NpCu2Ge2 [I4/mmm], Ag substituting for Cu, 1 in 10
functional: r²SCAN
net spin moment of the cell: 19.48 μB
largest spin moment on one atom: 3.820 μB

monoclinic Ga2Se3 [No. 12], freestanding sheet, 2-layer-thick film
functional: r2SCAN+D3(BJ)
ionization potential: 5.47 eV